According to r2SCAN+rVV10, O substituting for N at the 180° domain wall on (10-10) in wurtzite AlN (IDB* zigzag wall, q = +1, 93 Å² of wall per defect, wall kept planar as it moves) (remark: not checked against measurements; uncorrected for its images' field, which can attract the wall) has an energy barrier for the domain wall to step through the defect in the easier direction of 2.913 eV, an energy barrier for the domain wall to step through the defect in the harder direction of 3.127 eV, an overall activation energy for the domain wall to cross the defect, easier direction of 3.246 eV and a largest overall uphill energy for the domain wall to get past the defect, harder of the two directions of 3.281 eV.
At the PBEsol on r2SCAN+rVV10 geometries level, a missing O atom at the (100) 180° domain wall of ferroelectric orthorhombic Hf0.5Zr0.5O2 (space group Pca2₁) (same sign of tetragonal distortion in both domains, no polar-layer offset, cations layered along [001], defect of charge 0 at fractional coordinates (0.25, 0.75, 0.25) of the paraelectric parent, 3-coordinated oxygen site, wall area 51 Å² per defect, oxygen stays within its cation tetrahedron as the wall moves) (remark: not checked against measurements; the wall slides freely from some places; the fixed cell favours places midway through a step; depends on the cell's width) shows an energy barrier for the domain wall to step through the defect in the easier direction of 0.060 eV, an energy barrier for the domain wall to step through the defect in the harder direction of 0.062 eV, an overall activation energy for the domain wall to cross the defect, easier direction of 0.385 eV and a largest overall uphill energy for the domain wall to get past the defect, harder of the two directions of 0.391 eV.
At the r2SCAN on r2SCAN+rVV10 geometries level, Sr on the Hf sublattice paired with a missing O atom at the 180° ferroelectric domain wall on (010) in polar orthorhombic (Pca2₁) Hf0.5Zr0.5O2 (wall propagation by O passage through the cation plane, tetragonal mode flipped with zero polar-layer shift (local Pbca stacking), (001)-layered cations, total defect charge 0, sites (0, 0, 0) and (0.25, -0.25, 0.25) of the nonpolar prototype cell, 3-fold O site, areal pair density 1/(53 Å²)) (remark: not checked against measurements) shows an energy barrier for the domain wall to step through the defect in the easier direction of 0.820 eV, an energy barrier for the domain wall to step through the defect in the harder direction of 1.007 eV, an overall activation energy for the domain wall to cross the defect, easier direction of 0.900 eV, a largest overall uphill energy for the domain wall to get past the defect, harder of the two directions of 1.007 eV and a domain-wall motion barrier without the defect, for the same wall area of 0.774 eV.
According to LDA on r2SCAN+rVV10 geometries, a missing O atom at the (100) 180° domain wall of ferroelectric orthorhombic HfO2 (space group Pca2₁) (DW type: tetragonal pattern conserved with no polar-layer offset, charge: 0, defect position in nonpolar parent cell: (0.25, 0.75, 0.25), site: 3-fold O, DW area per defect: 51 Å², DW motion: O stays in its cation tetrahedron) (remark: not checked against measurements; the fixed cell favours places midway through a step; depends on the cell's width) has an energy barrier for the domain wall to step through the defect in the easier direction of 0.069 eV, an energy barrier for the domain wall to step through the defect in the harder direction of 0.084 eV, an overall activation energy for the domain wall to cross the defect, easier direction of 0.397 eV and a largest overall uphill energy for the domain wall to get past the defect, harder of the two directions of 0.423 eV.
According to HSE06 on r2SCAN+rVV10 geometries, Zr substituting for Hf at a (011)-oriented head-to-tail 90° domain wall in ferroelectric orthorhombic HfO2 (Pca21) (twin variants related by abc → acb, charge state 0, defect coordinates (0.5, 0.5, 0) referred to the paraelectric parent cell, one defect in 74 Å² of wall, wall moves by O displacements within the original cation tetrahedra) (remark: not checked against measurements) has an energy barrier for the domain wall to step through the defect in the easier direction of 0.039 eV, an energy barrier for the domain wall to step through the defect in the harder direction of 0.073 eV, an overall activation energy for the domain wall to cross the defect, easier direction of 0.099 eV, a largest overall uphill energy for the domain wall to get past the defect, harder of the two directions of 0.099 eV and a domain-wall motion barrier without the defect, for the same wall area of 0.060 eV.
At the HSE06 on r2SCAN+rVV10 geometries level, a vacancy of O at the 180° domain wall on (10-10) in wurtzite ZnO (the zigzag inversion boundary IDB*, charge +2, one defect per 101 Å² of wall, wall moving held flat) (remark: not checked against measurements; uncorrected for its images' field, which can attract the wall) shows an energy barrier for the domain wall to step through the defect in the easier direction of 0.895 eV, an energy barrier for the domain wall to step through the defect in the harder direction of 1.405 eV, an overall activation energy for the domain wall to cross the defect, easier direction of 1.740 eV and a largest overall uphill energy for the domain wall to get past the defect, harder of the two directions of 1.851 eV.
At the r2SCAN on r2SCAN+rVV10 geometries level, C substituting for N at the 180° domain wall on (10-10) in wurtzite AlN (zigzag IDB* kept flat while moving past a defect of charge -1, one per 94 Å² of wall, crystal biaxially strained by +4% in the basal plane) (remark: not checked against measurements; uncorrected for its images' field, which can attract the wall) shows an energy barrier for the domain wall to step through the defect in the easier direction of 1.925 eV, an energy barrier for the domain wall to step through the defect in the harder direction of 1.936 eV, an overall activation energy for the domain wall to cross the defect, easier direction of 2.092 eV and a largest overall uphill energy for the domain wall to get past the defect, harder of the two directions of 2.116 eV.
According to PBEsol on r2SCAN+rVV10 geometries, a missing N atom at the 180° domain boundary on (21-30) in wurtzite-phase AlN (IDB*, kink density 1 per 2.5 cells, wall displacement via kink migration, charge +1, wall coverage one defect per 123 Å²) (remark: not checked against measurements; uncorrected for its images' field, which can attract the wall) has an energy barrier for the domain wall to step through the defect in the easier direction of 0.793 eV, an energy barrier for the domain wall to step through the defect in the harder direction of 0.796 eV, an overall activation energy for the domain wall to cross the defect, easier direction of 1.610 eV and a largest overall uphill energy for the domain wall to get past the defect, harder of the two directions of 1.610 eV.
According to LDA on r2SCAN+rVV10 geometries, H substituting for O at the 180° domain wall on (010) in ferroelectric orthorhombic (Pca2_1) Hf0.5Zr0.5O2 (tetragonal distortion in antiphase across a Pbca-like boundary, polar layers not offset, cation planes alternating along the c axis, net charge +1, defect at nonpolar parent coordinates (0.25, 0.25, 0.25), O site of coordination number 4, 53 Å² of boundary per defect, boundary motion with O traversing the cation plane) (remark: not checked against measurements; uncorrected for its images' field, which can attract the wall) has an energy barrier for the domain wall to step through the defect in the easier direction of 0.912 eV, an energy barrier for the domain wall to step through the defect in the harder direction of 0.915 eV, an overall activation energy for the domain wall to cross the defect, easier direction of 0.928 eV and a largest overall uphill energy for the domain wall to get past the defect, harder of the two directions of 0.933 eV.
According to HSE06 on r2SCAN+rVV10 geometries, tetragonal PbTiO3 with F replacing O at the 180° domain wall on (100) (strained to match SrTiO3 in a and b, defect carrying charge +1 at (0, 0.5, 0.5) in units of the non-polar parent's lattice vectors, sheet density of one defect per 65 Å² of wall, wall translated with a flat profile) (remark: not checked against measurements; uncorrected for its images' field, which can attract the wall; may not be converged with the cell's length) has an energy barrier for the domain wall to step through the defect in the easier direction of 0.392 eV, an energy barrier for the domain wall to step through the defect in the harder direction of 0.463 eV, an overall activation energy for the domain wall to cross the defect, easier direction of 0.504 eV and a largest overall uphill energy for the domain wall to get past the defect, harder of the two directions of 0.505 eV.
According to PBEsol on r2SCAN+rVV10 geometries, K in place of Ba at the 180° domain wall on (100) in tetragonal BaTiO3 (with a and b clamped to SrTiO3, charge -1, defect at (0, 0, 0) of the non-polar parent's cell, one defect per 65 Å² of wall, wall moving held flat) (remark: not checked against measurements; uncorrected for its images' field, which can attract the wall) has an energy barrier for the domain wall to step through the defect in the easier direction of 0.352 eV, an energy barrier for the domain wall to step through the defect in the harder direction of 0.356 eV, an overall activation energy for the domain wall to cross the defect, easier direction of 0.356 eV and a largest overall uphill energy for the domain wall to get past the defect, harder of the two directions of 0.356 eV.
At the PBEsol on r2SCAN+rVV10 geometries level, a substitutional Fe atom occupying the Li site at the (11-20) wall between 180° domains in R3c LiNbO3 (for the Y wall, with a charge-+2 defect at (0.25, 0.25, 0.25) in rhombohedral coordinates of the non-polar parent and a wall defect density of 1 per 82 Å²) (remark: not checked against measurements; uncorrected for its images' field, which can attract the wall) shows an energy barrier for the domain wall to step through the defect in the easier direction of 0.585 eV, an energy barrier for the domain wall to step through the defect in the harder direction of 0.646 eV, an overall activation energy for the domain wall to cross the defect, easier direction of 0.646 eV and a largest overall uphill energy for the domain wall to get past the defect, harder of the two directions of 0.676 eV.